Simulation summary

The reaction Zr(C2H5)4* → Zr vacancy + Zr(C2H5)4(g) at a top Zr atom (originally bonded to 6 F) on β-ZrF$_4$ ($\bar{1}$11) surface (1.80 nm² cell) was studied in rev-vdW-DF2//r2SCAN+rVV10 (remark: not checked against measurements), where its energy required for desorption of the etch product equals 1.19 eV. Within PBEsol ΔSCF on r2SCAN+rVV10 geometries, a C atom (in C4H8O; bonded to 2 H and 2 C; one of 2 alike) of reacted butanal (inserted into a surface Si-Si bond) on 2×1-reconstructed Si(100) slab with both atoms of every dimer singly Cl-terminated (coverage 0.85 per nm²) (remark: not checked against measurements; other products may be lower) is found to have a core-level C 1s binding-energy shift (relative to C bonded to 2 H and 2 C in gaseous butanal, a mean over 2 such atoms) of -1.31 eV. Within DFT (r2SCAN), an added Y atom in a-Si$_4$O$_5$N$_2$ (charge 0, mean over cells) (remark: a learned potential made the glass) is found to have a strain energy of the amorphous host at the migration saddle point of 9.38 eV. The 12 Zn atoms in gallium zinc oxide (amorphous, 5 Ga per 1 Zn) (defect-free, quenched sample 8) was studied in DFT (r2SCAN) (remark: such values missed their lab check; a learned potential made the glass), where its average magnitude of the ⁶⁷Zn quadrupole coupling constant C_Q over all Zn atoms equals 18.0 MHz, its mean absolute ⁶⁷Zn quadrupolar coupling constant C_Q over the 9 sites coordinated by 4 O atoms equals 19.4 MHz and its mean absolute ⁶⁷Zn quadrupolar coupling constant C_Q over the 3 sites coordinated by 5 O atoms equals 13.8 MHz. The complex formed by As substituting for Si and Cl substituting for C in 4H-SiC (P6$_3$mc) (4H polytype, charge +1, spin 1/2, on the hexagonal site of C and the hexagonal site of Si, about Cs symmetry, nucleus: Si with 4 C at 1.89 to 1.90 Å, 2.65 Å from the atom with the most spin) was studied in hybrid DFT (HSE06), where its net unpaired spin inside the atomic Voronoi polyhedron equals 0.054 electrons, its p contribution to the site's PAW-sphere spin magnetisation equals 0.001 electrons and its d-orbital spin population in the atom's PAW sphere equals 0.014 electrons. Within hybrid DFT (HSE06), Cu substituting for Al in rhombohedral LaAlO$_3$ (R$\bar{3}$c) (net spin 2 μB at charge 0 and 1 μB at charge -1) (remark: such values missed their lab check) is found to have a spectral width of the emission at T = 0 K (e⁻ capture, initial q = 0) of 0.55 eV and an emission FWHM at 0 K for hole capture in charge state -1 of 0.51 eV. Within DFT (r2SCAN), O-vacancy defect near the interface of an amorphous Y$_2$O$_3$ film on amorphous SiO$_2$ (1.7 Å into the amorphous Y2O3 from interface 1, at a site bonded to 4 Y) (remark: one site in one model; a metastable level in HSE06; the glass itself may hold the carrier; not converged with the cell's size; a lower structure may be missing; the same calculation in HSE06 missed its lab check) is found to have a defect level (+2/+1) above E$_V$ of a-Y$_2$O$_3$ of 3.56 eV. Within HSE06 on r2SCAN geometries, an O atom (bonded to 2 Ga and 1 Zn at 1.84 to 1.96 Å) in gallium zinc oxide (amorphous, 2 Ga per 1 Zn) (defect-free, quenched sample 7) (remark: such values missed their lab check; a learned potential made the glass; the sign means little, as η is near 1) is found to have a ¹⁷O quadrupole coupling constant (C_Q) of 3.16 MHz. The ligand transfer F* + BF2Cl → Cl* + BF3, which hands Cl to a top Li atom (originally bonded to 5 F) on LiF (100) (1.18 nm² cell) was studied in r2SCAN+rVV10 (remark: not checked against measurements; the product has a lower form), where its net reaction energy including product desorption, relative to the separated reactants equals 1.35 eV and its energy of the desorbed gaseous product relative to its adsorbed state equals 1.05 eV. Within r2SCAN+rVV10, single-layer TiOF$_2$ with the NbOI$_2$-type structure (relaxed from a polar start) (remark: not checked against measurements; the polar form is unstable; another form is lower than the polar one) is found to have an out-of-plane distance Δz between the two surface atomic planes of 2.48 angstrom, an in-plane polarization P_2D of 237 pC/m and a Z$_{eff}$ per metal atom over its polar displacement of 9.2 e. AlP:Te (F-43m, N_Te = 3.8×10²⁰ cm⁻³, 1.56% of P sites) (periodic array of neutral dopants, at the undoped r2SCAN lattice, no spin-orbit coupling) was studied in DFT (r2SCAN) (remark: the same calculation in HSE06 missed its lab check), where its optical effective mass m*$_{opt}$ from rigidly filling the undoped host's conduction band with as many electrons equals 0.387 m₀ and its unscreened intraband plasma energy ħω_p of the dopant-free host with the Fermi level rigidly shifted to the same electron density equals 1.16 eV. In_2/TiO$_2$(110) (rutile, clean surface) (lowest form found, unreacted with the surface) was studied in DFT (PBEsol) (remark: the same calculation in r2SCAN+rVV10 missed its lab check; the program warned about an electronic state; depends on the slab's thickness), where its energy gain per atom on clustering of isolated adatoms (positive if clustering is favourable) equals -0.19 eV, its E_(N−1) + E$_1$ − E$_N$ (adsorbed clusters and isolated adatom) equals -0.39 eV and its per-atom atomization energy of the supported cluster, to free atoms and the bare surface equals 2.49 eV.